Calculated properties

[PBEsol] Nb-W-Mo compound Nb2W8Mo in C2/m, monoclinic, (100)-oriented surface, 15.6 Å film: near-Fermi-level density of states (DOS, window half-width ≈ 0.2 eV) = 0.652 states/eV per atom
[HISS] (11-20)-oriented Au2GeSb surface in R-3m, rhombohedral, 7.9 Å film: near-Fermi-level density of states (DOS, window half-width ≈ 0.2 eV) = 0.361 states/eV per atom
[PBEsol] titanium rhodium nickel antimonide Ti2RhNiSb2 in R3m, rhombohedral: near-Fermi-level density of states (DOS, window half-width ≈ 0.2 eV) = 0.904 states/eV per atom, modulus of rigidity (Hill average) = 58.98 GPa, Young's modulus (Voigt–Reuss–Hill average) = 156.0 GPa, C11 = 219.2 GPa, C12 = 107.1 GPa, C13 = 109.9 GPa
[LDA] BaRh2In5 in Immm: near-Fermi-level density of states (DOS, window half-width ≈ 0.2 eV) = 0.512 states/eV per atom
[HSE06] indium tin selenide InSnSe3 in P-1, triclinic, (001)-oriented surface, 14.4 Å film: near-Fermi-level density of states (DOS, window half-width ≈ 0.2 eV) = 0.222 states/eV per atom
[SOGGA] Y6RuRh5 in Cmmm, (010) surface, 7.2 Å film: near-Fermi-level density of states (DOS, window half-width ≈ 0.2 eV) = 0.699 states/eV per atom
[HISS] Ca-Ni-In compound CaNi2In2 in I4/mmm, tetragonal: near-Fermi-level density of states (DOS, window half-width ≈ 0.2 eV) = 0.422 states/eV per atom
[LDA] indium tin selenide InSn3Se4 in P4/mmm, tetragonal, (110)-oriented surface, 8.9 Å film: near-Fermi-level density of states (DOS, window half-width ≈ 0.2 eV) = 0.207 states/eV per atom
[HSE06] Mg-Cu compound Mg5Cu in P-62m, hexagonal, (10-10)-oriented surface, 4.6 Å film (remark: doubtful): near-Fermi-level density of states (DOS, window half-width ≈ 0.2 eV) = 0.437 states/eV per atom
[WC] Sc-Pt-Cu compound Sc6PtCu5 in Cmmm, orthorhombic, (010)-oriented surface, 20.5 Å film: near-Fermi-level density of states (DOS, window half-width ≈ 0.2 eV) = 0.772 states/eV per atom
[AM05] Co-Au-Cu-Sn compound Co2AuCu3Sn6 in P312, trigonal, (11-20)-oriented surface, 7.0 Å film: near-Fermi-level density of states (DOS, window half-width ≈ 0.2 eV) = 0.525 states/eV per atom
[BEEF-vdW] Hf-Cu-Zn compound Hf4CuZn in P4/mcc, tetragonal, (101)-oriented surface, 7.9 Å film: near-Fermi-level density of states (DOS, window half-width ≈ 0.2 eV) = 1.092 states/eV per atom
[HSEsol] Sr2CaAg6, (10-10) film, about 7 Å thick ({11-20} on the underlying hexagonal axes), with Cd for the outermost Ag (remark: doubtful): near-Fermi-level density of states (DOS, window half-width ≈ 0.2 eV) = 0.425 states/eV per atom
[HSE06] Y-Ni-Cu compound Y2Ni2Cu3 in C2/m, monoclinic, (100)-oriented surface, 8.8 Å film: near-Fermi-level density of states (DOS, window half-width ≈ 0.2 eV) = 0.391 states/eV per atom
[r2SCAN] Ag9Cu in Pmmm, (110) surface, 6.9 Å film (remark: doubtful): near-Fermi-level density of states (DOS, window half-width ≈ 0.2 eV) = 0.237 states/eV per atom
[HSE12s] Y2FeC2 in C2/m, (001) surface, 11.3 Å film: near-Fermi-level density of states (DOS, window half-width ≈ 0.2 eV) = 0.215 states/eV per atom, near-E_F spin polarization = -10.67 %, highest spin moment of any atom = 2.546 μB
[HSE06] HfTiAuCu in P4mm: near-Fermi-level density of states (DOS, window half-width ≈ 0.2 eV) = 0.429 states/eV per atom, mean carrier speed at the Fermi energy = 5.133 10⁵ m/s
[r2SCAN] Al-Cu compound Al2Cu in P2_1/m, monoclinic, (010)-oriented surface, 7.0 Å film (remark: doubtful): near-Fermi-level density of states (DOS, window half-width ≈ 0.2 eV) = 0.279 states/eV per atom
[BLYP] (11-20)-oriented Ti4SbN2S surface in P-6m2, hexagonal, 6.4 Å film: near-Fermi-level density of states (DOS, window half-width ≈ 0.2 eV) = 0.645 states/eV per atom
[TM] TiV2Ir in F-43m: near-Fermi-level density of states (DOS, window half-width ≈ 0.2 eV) = 0.772 states/eV per atom, mean carrier speed at the Fermi energy = 3.569 10⁵ m/s
[r2SCAN] Ni-Cu-Al compound Ni4CuAl3 in P4/mmm, tetragonal, (110)-oriented surface, 4.1 Å film (remark: doubtful): near-Fermi-level density of states (DOS, window half-width ≈ 0.2 eV) = 0.575 states/eV per atom
[N12] Y-Ag-Cu compound Y3AgCu2 in P4/mmm, tetragonal, (110)-oriented surface, 7.4 Å film: near-Fermi-level density of states (DOS, window half-width ≈ 0.2 eV) = 0.938 states/eV per atom
[PBEsol] neptunium telluride NpTe in Pm-3m, cubic: near-Fermi-level density of states (DOS, window half-width ≈ 0.2 eV) = 3.251 states/eV per atom, mean carrier speed at the Fermi energy = 0.971 10⁵ m/s, near-E_F spin polarization = 90.78 %, highest spin moment of any atom = 4.100 μB
[HISS] MgHf2Pt4Zn in R-3m: near-Fermi-level density of states (DOS, window half-width ≈ 0.2 eV) = 0.379 states/eV per atom